Computed values

Q: What does HSEsol+SOC give for Pb6S5Te in P2/m (remark: doubtful: the gap is so narrow that the bands may be crossed or inverted)?
A: The calculated lowest direct band-gap energy E_dir is 0.079 eV.

Task: estimate the r²SCAN+D3(BJ)-ATM+SOC result for a neutral vacancy on the N sublattice (site 4 of 7) in Sc4In2AlN7 in Imm2 (28 atoms per supercell, pure elements as reference).
Answer: defect formation enthalpy ΔH_f 3.6 eV